Simulation summary

Crystal  Symmetry  System  Functional  Remark  Result
reaction Mo((CH3)3CN)2(N(CH3)2)2* → Mo((CH3)3CN)2(CH3NCH2)(N(CH3)2)* + H* on Si-terminated Mo3Si(110)  -  -  r2SCAN+rVV10//rev-vdW-DF2  this method puts whole depositions too far uphill  reaction energy relative to isolated adsorbed species, without coadsorbate interactions 0.53 eV
hydroxylated α-Al2O3 (0001) with a bridging OH density of 15.3 nm⁻²  -  reaction O-H* + GeF4 → O-GeF3* + HF (first ligand exchange), computational cell spanning 1.37 nm^2  r2SCAN+rVV10  this method missed its lab check on barriers; the path ends above the lowest product, and the step's own rise may be far lower  overall barrier for reaction and desorption, taken as the largest uphill energy difference from any earlier to any later state 1.21 eV
reaction SiH4* → SiH3* + H* on Si-terminated CoSi2(111) precovered with 1.8 PF3 per nm²  -  periodic surface cell of 1.12 square nanometres  harmonic transition-state theory on RPBE//rev-vdW-DF2  -  log10(k_rev/s⁻¹) at 300 °C, per site at unit coverages 2.6; log10 of the reactive uptake coefficient at 300 °C, excluding site blocking by the layer -8.0
alpha-quartz silica  P3_221, No. 154  interstitial H atom complexed with the O vacancy (H_i–V_O), M_tot = 1 μ_B at q = 0, M_tot = 0 μ_B at q = -1, metastable state at q = 0  DFT (r2SCAN)  one charge is never the lowest (negative U); this method missed its lab check  (−/0) thermodynamic transition level above the valence band edge 4.35 eV; (−/0) thermodynamic transition level below the conduction band edge 2.26 eV
amorphous oxide of Ga and Zn in the atomic ratio 5:1  -  O atom (bonded to 3 Ga; 3.66 Å from the defect) at interstitial H (charge +1; as a hydroxyl; nearest metals Ga at 2.5 Å, Ga at 2.6 Å, Ga at 3.1 Å, Ga at 3.4 Å and Ga at 3.5 Å)  DFT (r2SCAN)  not checked against measurements; a learned potential made the glass; without the cell's charged background, about 0.2 eV higher per unit of positive charge; with the core hole its sign may differ  initial-state oxygen 1s core-electron binding energy minus its mean value in the film without defects -0.23 eV; initial-state ΔBE(O 1s) vs. the same atom without the defect 0.33 eV
hexagonal lanthanum oxide  -  interstitial H atom complexed with a Hf-on-La substitution (H_i–Hf_La), charge -1, spin 1/2, about Cs symmetry, nucleus: H with 1 Hf at 2.10 Å and 4 La at 2.53 to 2.90 Å, part of the defect, 5.99 Å from the atom with the most spin  hybrid DFT (HSE06)  a lower, rearranged state exists; the cell is far too small for this state  eigenvalue of A(¹H) closest to zero 3.70 MHz; median-magnitude eigenvalue of A(¹H) 3.77 MHz; largest-magnitude eigenvalue of A(¹H) 4.83 MHz
gaseous Sc(OEt)3  -  name: triethoxoscandium  ωB97M-V//ωB97X-D3(BJ)  -  Sc 4s character of the added electron's orbital in the geometry-optimised anion 42 %; Sc 3d character of the added electron's orbital in the geometry-optimised anion 26 %; added-electron orbital character not attributable to occupied free-atom shells (geometry-optimized anion) 28 %; root-mean-square radius of the excess electron's orbital at the optimized anion geometry 2.5 Å
clean (001) facet of monoclinic WO3  -  reaction InMe3 → InMe2* + Me* (dissociative adsorption), 1.08 nm² simulation cell  RPBE//r2SCAN+rVV10  r2SCAN+rVV10 missed its lab check on barriers; a higher saddle may lie on the way; a lower path may exist; the saddle covers only a later part of the step  energy barrier measured from the start of the path 0.62 eV; E_TS relative to separated reactants 1.17 eV; overall activation energy, largest rise from any state to a later one 1.20 eV
C on Si's site with added H near the interface of nitrided SiO2 on 4H-SiC(11-20)  -  0.9 Å into the 4H-SiC from interface 1  hybrid DFT (HSE06)  one site in one model; shallow levels aren't counted; the passivant doesn't stay bonded at the defect  stable charge state at the VBM of 4H-SiC 1 e; q at E_F = E_CBM (4H-SiC) -1 e
amorphous oxide of In and Zn in the atomic ratio 1:1  -  O atom (bonded to 4 Zn at 1.90 to 2.36 Å), pristine, quenched model 5  DFT (r2SCAN)  such values missed their lab check; a learned potential made the glass  ¹⁷O quadrupolar coupling constant C_Q 2.38 MHz; quadrupolar asymmetry 0.36
wurtzite aluminum nitride  -  Co-on-Al substitution (CoAl), charge -2, spin 1, about C1 symmetry, nucleus: Al with 4 N at 1.81 to 1.92 Å, 3.02 Å from the atom with the most spin  hybrid DFT (HSE06)  -  ²⁷Al quadrupolar coupling constant -7.52 MHz; η_EFG 0.22; Voronoi atomic spin population ρ -0.008 electrons; PAW-sphere s spin population of the atom 0.001 electrons; p-projected spin magnetization within the atom's PAW sphere -0.001 electrons; atomic d spin population ρ_d (PAW sphere) -0.001 electrons
bare monoclinic HfO2 (-111) slab  -  band of the Hf-Cl stretch of Cl bonded to Hf (one mode per cell) at the reacting site after the step MoCl5 → MoCl4* + Cl*, slab model with a cell area of 1.3 nm²  r2SCAN+rVV10  the product may have lower forms  avg. bond length (stretching bonds) 2.397 Å; axial component of the bond's Cartesian interatomic force constant 10.0 eV/Å²
rock salt Zn0.67Mg0.33O with La on 4.17% of the cation sites and compensating vacancies on 2.08% of the cation sites  -  stress-free, one quasi-random Zn29Mg16La2O48 cell  r2SCAN+rVV10  -  CN_eff(O) 5.6; average length of bonds to O 2.125 Å
gas-phase abstraction Rh(CH3NC(CH3)NCH3)(CO)2 + F → Rh(CH3NC(CH3)NCH2)(CO)2 + HF  -  Me-amd: N,N'-dimethylacetamidinate  ωB97M-V//ωB97X-D3(BJ)  this method missed its lab check on activation energies; a lower saddle may exist  enthalpy of activation at 298 K (doublet pathway, from separated reactants) -121.6 kJ/mol
reaction CH3C(O)CHC(CH2)O* → CH3C(O)CHCCH2* + O* on Si-terminated IrSi(011) (axes b < a < c) precovered with 2.5 OH per nm²  -  periodic surface cell of 1.57 square nanometres  rev-vdW-DF2  not checked against measurements  reaction energy relative to isolated adsorbed species, without coadsorbate interactions 0.73 eV
reaction SiCl* → Cl* + Si* on Si-terminated tetragonal WSi2(112) precovered with 12.1 O per nm²  -  periodic surface cell of 1.24 square nanometres  rev-vdW-DF2  this method missed its lab check on clean surfaces' barriers; the barrier may be far too high, as the path may not begin at the reactant's lowest pose; the saddle has no imaginary mode on a rigid slab; the surface itself rearranges; the layer rearranges into a higher form than its reference, and a lower one may exist; may include a further rebuilding of the surface  coverage-induced shift of the transition-state energy from its clean-surface value, both relative to the gas phase 0.74 eV
AlH(CH3)2 adsorbed on Al-terminated Al3Ti(110) precovered with 15.0 F per nm²  -  1.4 nm² cell  r2SCAN+rVV10//rev-vdW-DF2  the same calculation in rev-vdW-DF2 missed its lab check on clean surfaces; the surface itself rearranges; an adsorbed state may be short-lived; the layer has a lower arrangement that the search missed; may include a further rebuilding of the surface; it binds differently on the clean surface  change in adsorbate binding energy from the clean surface (positive = weakened, negative = strengthened) 0.56 eV
P-doped rutile TiO2 (4 P on Ti sites and 1 Ti vacancy per 16 formula units)  -  lowest-energy config. found, stress = 0, SG P1, ideal rutile axes, a ≤ b  r2SCAN+rVV10  this method missed its lab check; the rutile cell can't hold a distortion that may lower it; the cell is polar, so this may be a frozen ferroelectric's response; undoped rutile TiO2 comes out much too soft  soft-mode frequency (E ∥ a) 92 1/cm; ω_soft (E ∥ b) 89 1/cm; frequency of the soft mode polarized along c 89 1/cm; soft-mode dielectric strength normalised to the sum over all polar phonons (E ∥ a) 0.09; relative weight of the soft mode in the phonon part of the permittivity (E ∥ b) 0.10; c-axis soft-mode contribution normalized to the c-axis ionic dielectric constant 0.18
zinc-blende CdTe  F-43m  Ge on Cd's site, net spin 0 μB at charge +2 and 1 μB at charge +1  HISS  such values missed their lab check  emission FWHM at 0 K for electron capture in charge state +2 0.19 eV; emission linewidth at 0 K for hole capture by the +1 charge state 0.17 eV
reaction Ir(hfac)(CO)2* → Ir(CO)2* + hfac* on Ir(111) precovered with 7.4 Si per nm²  -  1.61 nm² cell, hfac: hexafluoroacetylacetonate  rev-vdW-DF2  this method missed its lab check on clean surfaces' barriers; only an estimate, as no saddle converged; the clean surface's value is doubtful  coverage-induced shift of the transition-state energy from its clean-surface value, both relative to the gas phase -0.01 eV
disilicon dinitride oxide (Si2N2O)  Cmc2_1, No. 36  O-on-N antisite defect complexed with a B-on-Si substitution (ON–BSi), charge +1, spin 1/2, about C1 symmetry, nucleus: Si with 1 O at 1.61 Å and 3 N at 1.70 to 1.84 Å, 1.84 Å from the atom with the most spin  hybrid DFT (HSE06)  the isotropic part lacks core polarization  ²⁹Si Fermi contact term 23.8 MHz; axial spin-dipolar term b of the ²⁹Si A-tensor (A∥ = a_iso + 2b) 0.33 MHz
cobalt monosilicide (CoSi)  P2_13, No. 198  B20 structure, [111] uniaxial tensile loading, lateral stresses relaxed to zero  DFT (r2SCAN)  -  ΔV/V_0 at 30% tensile strain 13.4 %
near-interface Si vacancy in Si2N2O/Si(001)  -  d = 3.5 Å into Si from interface 1, 4 bonded Si neighbours  hybrid DFT (HSE06)  one site in one model  net spin magnetic moment in charge state -3 1 μB; shortest Si-Si distance across the vacancy in charge state -3 3.18 Å; maximum Hirshfeld spin moment on a single atom (Si), charge state -3 0.20 μB
CuAu-I ordered InGaAs2  P-4m2  Sn on In's site next to a vacancy of In, In and Ga in alternate (001) planes (the real alloy is mostly random), charge -2  DFT (r2SCAN)  such values missed their lab check; one k-point can split like atoms by about 0.3 eV  initial-state As 3d core-level binding energy shift relative to the pristine crystal for an atom 1.4 Å from the defect center -0.48 eV; initial-state chemical shift of the As 3d binding energy with respect to the defect-free host, averaged over 2 atoms located 3.0 Å from the center of the defect -0.89 eV; initial-state chemical shift of the As 3d binding energy with respect to the defect-free host, averaged over 2 atoms located 3.4 Å from the center of the defect -0.10 eV; initial-state As 3d core-level binding energy shift relative to the pristine crystal for an atom 4.0 Å from the defect center -0.91 eV; initial-state As 3d core-level binding energy shift relative to the pristine crystal for an atom 4.5 Å from the defect center 0.02 eV
reaction Hf(MeCp)(NH)* → Hf(MeCp)* + NH* on Hf/N-terminated HfN(100)  -  -  r2SCAN+rVV10//rev-vdW-DF2  this method puts whole depositions too far uphill  reaction energy relative to isolated adsorbed species, without coadsorbate interactions 1.95 eV
excess Ti atom in non-crystalline Si4O5N2  -  total charge +3, E_F halfway between the band edges, sample mean over cells with the metal at each cell's lowest-energy site  HSE06 on r2SCAN geometries  not checked against measurements; a learned potential made the glass  E_sol (ref. free Ti atom) -1.14 eV
clean Mo(110) surface  -  N atom (in C8H20N2Si; bonded to 2 C and Si, and to Mo of the surface) of reacted SiH2(NEt2)2 (split into C8H21N2Si (on Mo) and H (on Mo)), adsorption density 0.65 nm⁻²  r2SCAN ΔSCF on r2SCAN+rVV10 geometries  not checked against measurements; other products may be lower  core-level N 1s binding-energy shift (relative to N bonded to 2 C and Si in gaseous SiH2(NEt2)2, after adding the adsorbate-free surface's work function) -0.16 eV; initial-state part of the N 1s shift (relative to N bonded to 2 C and Si in gaseous SiH2(NEt2)2, after adding the adsorbate-free surface's work function) 2.60 eV; final-state (screening) part of the N 1s shift (relative to N bonded to 2 C and Si in gaseous SiH2(NEt2)2, after adding the adsorbate-free surface's work function) -2.76 eV
interstitial B at the metastable form of the coincidence interface of C54 TiSi2(001) with N-terminated TiN(111)  -  most stable interstitial site, one solute atom per 1.38 nm², matched at 7:19 surface cells, rotated by 4.2°, TiN strained by -3.1% and -3.6%, with a the shortest axis and c the longest  DFT (r2SCAN)  not checked against measurements; an idealized interface, with no sites tried inside the TiN; the clean interface may be only metastable  energy of the segregated solute minus that of the solute at an interstitial site in bulk TiSi2 -1.12 eV
interstitial O near the interface of amorphous HfO2 on amorphous In2O3  -  1.7 Å into the amorphous HfO2 from interface 2, bonded to 2 In + 1 O at charge +2, bonded to 2 Hf + 1 In at charge -2, Fermi level at the VBM of amorphous In2O3, against O2 molecules  hybrid DFT (HSE06)  one site in one model; not converged with the cell's size; not checked against measurements  E_f (q = 0) 0.93 eV
hydroxylated monoclinic ZrO2(-111) surface (4.5 bridging OH/nm²)  -  N atom (bonded to 2 H and N; donating an H bond to O) of intact adsorbed N2H4, adsorption density 0.75 nm⁻²  r2SCAN on r2SCAN+rVV10 geometries  -  ground-state Bader charge of N -0.84 e; atoms-in-molecules (AIM) charge on N with the core vacancy present and its charge counted -0.91 e; increase in the adsorbate's Bader electron population with the core hole (an overestimate of the charge transfer) 0.15
reaction O2* → 2 O* on Ru(10-15) precovered with 2.2 tmm per nm²  -  1.35 nm² cell, tmm: trimethylenemethane  RPBE//rev-vdW-DF2  counts from the reactant's rearranged layer; the search may have missed a lower arrangement of the layer; any barrier to entering the layer is left out; no saddle was found on the path  barrier along the proposed path, relative to the gas-phase reactant -2.35 eV
non-crystalline Na2Si2O5  -  reaction Na-O + H2 → Na-H + H-O of one molecule with one Na-O bond, at one 2.41 Å bond picked for a low transition state, with the attacked Na bonded to 4 O, and the leaving O to 1 Si and 4 Na at angles of 76°, 89°, 112° and 137° to the bond  r2SCAN+rVV10  this method missed its lab check on reaction energies; a learned potential made the glass; other bonds change too; the search is unsure in glasses with a metal  product-state energy with the free molecule plus empty glass as the zero of energy (negative = more stable) 1.32 eV